Computed values

| Crystal | Space group | Theory | Mean interband ε2 from 800 to 2500 nm |
|---|---|---|---|
| NiCoP | Pnma, No. 62 | r²SCAN | 33 |